Calculated properties

crystal, symmetry, theory, result
cubic antiperovskite Ca3SiO, -, r²SCAN shifted to the HSE06 gap, direct absorption at 589 nm 26 per μm; efficiency of an ideal solar cell 0.5 μm thick by direct absorption 12.6 %
Y6RhBr10, P-1, r²SCAN+rVV10 shifted to the HSE06 gap, refractive index at long wavelengths 2.71; electronic permittivity 7.33; refractive index at 589 nm 2.06; birefringence at long wavelengths 0.263; birefringence at 589 nm 0.492; onset of direct absorption at 1 per μm 0.58 eV